We ran DFT-HSE06 on In3CuCo in P3m1 (+2% isotropic strain within the (11-20) plane) and found that its electronic density of states near the Fermi level (within about 0.2 eV) is 0.301 states/eV per atom.
When ZnGeSb in P-3m1 is calculated with DFT-PBEsol, the electronic density of states near the Fermi level (within about 0.2 eV) is 0.222 states/eV per atom, the direction-averaged Drude plasma frequency is 3.029 eV, the ħω_p,ab is 3.338 eV, the Drude plasma energy ħω_p along the c axis is 2.288 eV, the direction-averaged ρλ is 35.70 10⁻¹⁶ Ω m² and the in-plane ρλ product is 28.94 10⁻¹⁶ Ω m².
When MoZrSe4 in C2/m is calculated with r2SCAN+SOC, the electronic density of states near the Fermi level (within about 0.2 eV) is 0.296 states/eV per atom, the largest local spin magnetic moment μ_spin is 1.835 μ_B and the maximum absolute site-resolved orbital moment m_orb is 0.040 μ_B.
We ran optB86b-vdW on PbSn2Si in R3m and found that its electronic density of states near the Fermi level (within about 0.2 eV) is 0.159 states/eV per atom.
We ran vdW-DF2 on ordered CuGa0.5Al1.5 in P-4m2 and found that its electronic density of states near the Fermi level (within about 0.2 eV) is 0.295 states/eV per atom.
We ran rSCAN on AlNiRuTa in P4mm and found that its electronic density of states near the Fermi level (within about 0.2 eV) is 0.808 states/eV per atom and its average Fermi velocity is 3.527 10⁵ m/s.
When WPtS3Se in P3m1 is calculated with MS0, the electronic density of states near the Fermi level (within about 0.2 eV) is 0.147 states/eV per atom.
We ran DFT-r2SCAN on IrMnSrP2 in I-4m2 and found that its electronic density of states near the Fermi level (within about 0.2 eV) is 0.510 states/eV per atom, its VRH shear modulus G is 52.12 GPa, its Young's modulus E in the Hill approximation is 132.4 GPa, its C11 is 228.2 GPa, its C12 is 78.37 GPa and its C13 is 61.71 GPa.